DFT results

Within LDA, Mg₂ZnHg₉S₆Te₆ in Cm, No. 8 (remark: doubtful: it includes the strain energy of another functional's geometry) is found to have a formation energy of -0.31 eV per atom.
Within r²SCAN, Ir3Ni2GeSi4 in Amm2 is found to have a formation energy of -0.30 eV per atom.
Within r²SCAN, SrCd₂Au₂Al₂ in R3̄m, No. 166 is found to have a formation energy of -0.43 eV per atom.
BaAs in P6₃/mmc, No. 194 was studied in SCAN (remark: doubtful: it includes the strain energy of another functional's geometry), where its formation energy equals -1.16 eV per atom.
BiPSe₃ in P2₁/m, No. 11 was studied in PET-MAD-S 1.6 (machine-learned potential) (remark: doubtful: it relaxed to a cell whose proportions differ from the given one's by over 8%), where its formation energy equals -0.14 eV per atom.
Cu₆S₃Se₂Te in R3m, No. 160 was studied in r²SCAN, where its formation energy equals -0.21 eV per atom.
Within LDA, Y₂WMoSi₂C in Cm, No. 8 (remark: doubtful: it includes the strain energy of another functional's geometry) is found to have a formation energy of -0.62 eV per atom.
Within r²SCAN, Hg₂Zn₂SeTe₃ in P3m1, No. 156 is found to have a formation energy of -0.38 eV per atom.
Rh2CoCuAl4 in R-3m was studied in r²SCAN, where its formation energy equals -0.73 eV per atom.
Within HSE, Ta₅WMo₆ in Immm, No. 71 is found to have a formation energy of -0.20 eV per atom.
Within LDA, SnNS₃ in R3̄, No. 148 (remark: doubtful: it includes the strain energy of another functional's geometry) is found to have a formation energy of -0.14 eV per atom.
Within r²SCAN, La₅CoSn in P4/mmm, No. 123 is found to have a formation energy of -0.28 eV per atom.
Within PET-OMAD-S (machine-learned potential), Ga₇P₃AsSb₃ in Imm2, No. 44 is found to have a formation energy of 0.01 eV per atom.
Within r²SCAN, CsKGa2Pb2 in P4mm is found to have a formation energy of -0.21 eV per atom.
In experiments on ZrSiO4 (zircon, I41/amd), the formation enthalpy is -2023.8 kJ/mol, or -3.4959 eV/atom (298 K). Within SevenNet-0 (machine-learned potential), ZrSiO₄ in Pmmm, No. 47 is found to have a formation energy of -2.68 eV per atom.
Within LDA, SnMo2Se8 in P-3m1 (remark: doubtful: it includes the strain energy of another functional's geometry) is found to have a formation energy of 0.08 eV per atom.